When a freestanding 0.51-nm-thick (10-10)-oriented thin film of TaN [P-6m2, No. 187] (asymmetric slab of 4 atomic layers, Ta-terminated top surface, T = 300 K, transport along [1-210]) is calculated with RPBE on rescaled r2SCAN geometries (remark: not checked against measurements; a lower magnetic state may have been missed), the ballistic conductance normalised to width is 5.36 G₀/nm, the Sharvin conductance per unit cross section GSh/A is 0.809 ×10¹⁵ S/m², the ballistic conductance per unit area normalised by its bulk value is 19.6 and the (σ/τ)/(σ/τ)_bulk at equal constant τ is 21.6.
When the gas-phase dissociation TaEtCl2 → TaCl2 + C2H5 is calculated with CCSD(T)//ωB97X-D3(BJ) (remark: not checked against measurements; a ground state's spin is unsure), the 0 K bond dissociation energy is 2.82 eV.
We ran r2SCAN+rVV10 on a C atom (bonded to H, O and C, and to O of the surface) of intact adsorbed MeCHO on amorphous HfO2 surface with OH at an areal density of 6.7 nm⁻² (at a coverage of 0.84/nm²) (remark: one small patch, and a learned potential made the glass; a bond of the surface opens) and found that its r(C-H) is 1.10 Å, its r(C-O) is 1.39 Å, its bonded C–C distance is 1.50 Å, its C(adsorbate)-O(surface) bond distance is 1.45 Å and its vertical position with respect to the top non-H surface atom prior to adsorption is -0.7 Å.
We ran transition-state theory on PBE0-D3(BJ) on the gas-phase reaction Ga(NEt2)3 → Ga(NHEt)(NEt2)2 + C2H4 (remark: not checked against measurements) and found that its log10 of the first-order rate coefficient at the high-pressure limit, in s⁻¹, at 200 °C is -15.9, its log10 of the first-order rate coefficient at the high-pressure limit, in s⁻¹, at 300 °C is -10.8 and its log10 of the first-order rate coefficient at the high-pressure limit, in s⁻¹, at 400 °C is -7.2.
When P_Al in γ-TiAl(110) (Al termination, depth 5.5 Å) (planes indexed using the cell with four atoms) is calculated with rev-vdW-DF2, the P z-coordinate relative to the top atoms of the clean slab (positive towards vacuum) is -5.57 Å, the Δr(P) relative to the lattice site is 0.03 Å, the closest phosphorus–titanium contact distance is 2.75 Å, the closest phosphorus–aluminum contact distance is 2.78 Å, the net charge on phosphorus (Bader partitioning) is -1.71 e and the maximum host-atom displacement Δr_max is 0.10 Å.
When the gas-phase dissociative ionization e⁻ + SnMeCl2 → SnMeCl + Cl⁺ + 2 e⁻ is calculated with r2SCAN-D4//ωB97X-D3(BJ) (remark: not checked against measurements), the Eth (thermochemical, 0 K) is 15.73 eV.
When the etch step (*Si)2(*SiH)GeF + HF(g) + H2O(g) → (*Si)(*SiH)GeF2 + *SiH + H2O(g) (HF breaking the Ge-Si back bond, with H2O as the proton's relay; Ge in place of the reacting Si atom) on dimer-reconstructed Si(100)-(2×1) surface with each dimer atom capped by one H (in-plane supercell area: 1.18 nm2) is calculated with RPBE//r2SCAN+rVV10 (remark: not checked against measurements), the total adsorption energy of both molecules before reaction, negative if bound is -0.39 eV, the reaction energy ΔE = E(separated products) − E(separated reactants) is 0.38 eV, the energy of reaction from the isolated reactants to the adsorbed products, without desorption is 0.39 eV and the energy change on desorption of the gaseous product is -0.01 eV.
When the reaction TaCl5 → TaCl4* + Cl* at a full inhibitor layer of butanethiol (bound by BuSH → C4H9S* + ½ H2; 5.9 per nm²) on bare Mo(110) (1.54 nm² cell, gas at 10 Pa) is calculated with transition-state theory on rev-vdW-DF2//r2SCAN+rVV10 (remark: not checked against measurements; from a constrained structure, not a true saddle; its electronic state is in doubt; the final products' energy is unknown; the inhibitors move aside, over an unknown barrier; the top may be a constrained point on the way into the layer; with estimated vibrations), the log10 of the net rate per site in s⁻¹ at 250 °C, ignoring competing reactions is -28.2, the log10 of the net rate per site in s⁻¹ at 400 °C, ignoring competing reactions is -22.1 and the log10 of the net rate per site in s⁻¹ at 550 °C, ignoring competing reactions is -18.2.
When an Al atom (bonded to 4 O at 1.73 to 1.80 Å; 2.5 Å from the defect's centre; 4.2 Å into the amorphous Al2O3 from the interface at the N face (000-1) of Al0.25Ga0.75N) at an O vacancy (charge +2; 3.2 Å into the amorphous Al2O3 from the interface at the N face (000-1) of Al0.25Ga0.75N) in a stack of Al2O3/Al0.25Ga0.75N(0001) stack is calculated with DFT-HSE06 (remark: one small model of the interface; the glass has partly ordered; includes a wider rearrangement of the stack; atoms move off their sites), the ground-state IAO charge of Al is 1.35 e.
We ran B2GP-PLYP-D3(BJ)//ωB97X-D3(BJ) on dissociative ionization of gaseous CF3SO3H into CF3SO3 + H⁺ + 2 e⁻ by electron impact (parent molecule: trifluoromethanesulfonic acid) (remark: not checked against measurements) and found that its Eth (thermochemical, 0 K) is 18.21 eV.
We ran transition-state theory on optB88-vdW//r2SCAN+rVV10 (no better than guessing on published processes) on the initial uptake of methoxo(methyl)bis(methylcyclopentadienyl)hafnium after the inhibitor (dimethylamino)trimethylsilane (100 Pa; a layer with a one-molecule gap in each cell wherever it stays) on bare W(110) versus amorphous Si3N4 with 4.3 NH2 and 4.3 NH per nm² (precursor at 10 Pa) (remark: r2SCAN+rVV10 missed its lab check on sticking probabilities; first steps on ideal surfaces, not a film's selectivity; one patch of a glass that a learned potential made; the limits are for a further step that takes 1 s or no time; the slab has a lower form; this approach missed its lab check on selectivity; uptake on W(110) is rough) and found that its lower bound on the base-10 logarithm of the uptake rate on W(110) relative to Si3N4 at 150 °C is 5.5, its lower bound on the base-10 logarithm of the uptake rate on W(110) relative to Si3N4 at 250 °C is 2.2, its lower bound on the base-10 logarithm of the uptake rate on W(110) relative to Si3N4 at 350 °C is -0.1, its orders of magnitude by which uptake on W(110) is faster than on Si3N4 at 150 °C, upper limit is 6.7, its orders of magnitude by which uptake on W(110) is faster than on Si3N4 at 250 °C, upper limit is 7.1 and its orders of magnitude by which uptake on W(110) is faster than on Si3N4 at 350 °C, upper limit is 7.4.
We ran DFT (LDA) on indium and niobium co-doped tetragonal-phase HfO2 (P42/nmc), at 12.5% and 12.5% of cation sites, respectively (fully relaxed, single Hf24In4Nb4O64 SQS) (remark: not checked against measurements; the tetragonal cell is distorted, and is tetragonal only on average) and found that its smallest of the three pseudocubic lattice parameters is 5.012 Å, its middle pseudocubic lattice parameter is 5.033 Å and its longest pseudocubic lattice constant is 5.144 Å.
When N in place of one Ni atom in the top plane of the ferromagnetic Ni(111) surface (nitrogen relaxes away from the ideal site) is calculated with RPBE on rescaled rev-vdW-DF2 geometries (remark: the same calculation in rev-vdW-DF2 missed its lab check on pure metals; metastable, as the impurity lies lower away from the site), the substitution energy of N for Ni (N referenced to gas-phase NH3 minus 3/2 H2, Ni to ferromagnetic bulk Ni) is 2.20 eV and the ΔE_seg (this site minus the equivalent site at 4.0 Å depth) is -0.78 eV.
When CH4 on clean anatase TiO2(101) (adsorbed as the whole molecule, 0.86 per square nanometre) is calculated with ωB97M-V//r2SCAN+rVV10, the electronic adsorption energy ΔE_ads, exothermic negative is -0.26 eV.
We ran RPBE on N in an interstitial site of the Σ3 (111)[1-10] symmetrical tilt boundary in CsCl-structured NiAl (area per solute atom of 0.57 nm²) (remark: not checked against measurements) and found that its ΔW_sep per solute atom (Rice-Wang), solute at the most stable site of either fracture surface, negative for embrittlement is -0.70 eV.
We ran harmonic transition-state theory on RPBE//rev-vdW-DF2 on the reaction Rh(cod)(Cp)* + O* → Rh(cod)* + cyclo[CH(O)CHCHCHCH]* on Rh(111) precovered with 5.1 O per nm² (1.57 nm² cell, cod: 1,5-cyclooctadiene) (remark: the path may rise further; only an estimate, as no saddle converged; may be too fast, as any rise to the separated fragments isn't counted) and found that its base-10 logarithm of the per-site forward rate constant in s⁻¹ at 200 °C and unit coverages is 1.0, its base-10 logarithm of the per-site forward rate constant in s⁻¹ at 300 °C and unit coverages is 2.9 and its base-10 logarithm of the per-site forward rate constant in s⁻¹ at 400 °C and unit coverages is 4.3.